Computed values

Q: What does r2SCAN shifted to the HSE06 gap give for CuGa2O(SeO3)3 (Pmna)?
A: The long-wavelength index of refraction is 1.82, the electronic contribution to the dielectric constant is 3.33, the n at 589 nm is 1.85, the optical birefringence (λ → ∞) is 0.102, the birefringence (λ = 589 nm) is 0.116 and the Abbe number is 36.

Task: estimate the r2SCAN+U+rVV10 result for Cs2Mn3I8 (C2/m).
Answer: ΔH_f -1.09 eV atom⁻¹

Task: estimate the r2SCAN meta-GGA result for PdCu5Au6 (Cmmm).
Answer: real part of the relative permittivity at 633 nm -9.5 and absorptive part ε_2 of the complex permittivity for 633 nm light 11

Q: What does r2SCAN meta-GGA give for Sr2ScPt7P3 (I-4m2)?
A: The nearest-neighbour bond length d(Pt–P) is 2.36 Å, the d_NN(Pt–Pt) is 2.83 Å, the nearest-neighbour bond length d(Sc–Pt) is 2.83 Å and the nearest-neighbour bond length d(Sr–P) is 3.08 Å.